## 4H-SiC in P63mc, F on C's site, 4H polytype, hexagonal (h) C site, charge +1, F relaxed off the site, no free-carrier scattering, 1e20 defects/cm³
HSE06 (partly with r2SCAN force constants) + T-matrix and Boltzmann transport results
remark: the same calculation in r2SCAN missed its lab check on dopants that give free carriers; the defect's scattering is probably a little low; from a small supercell, whose images affect the defect strongly
avg. phonon-defect scattering rate (ΔIFC only, f = 2 THz): 0.99 ns⁻¹
avg. phonon-defect scattering rate (ΔIFC only, f = 3 THz): 7.1 ns⁻¹
avg. phonon-defect scattering rate (ΔIFC only, f = 4 THz): 42 ns⁻¹
avg. phonon-defect scattering rate (ΔIFC only, f = 6 THz): 200 ns⁻¹
avg. phonon-defect scattering rate (ΔIFC only, f = 8 THz): 110 ns⁻¹
avg. phonon-defect scattering rate (ΔIFC only, f = 12 THz): 95 ns⁻¹